Computed values

r2SCAN-L predicts that LaCoGe3 [No. 107] (under biaxial strain of +2% in the (001) plane, other dimensions fixed) has a density of states N(E) averaged over approximately E_F ± 0.2 eV of 0.409 states/eV per atom.
DFT-r2SCAN predicts that YTaO4 [P21] has a relative energy vs. the P2/c polymorph of 85.52 meV per atom.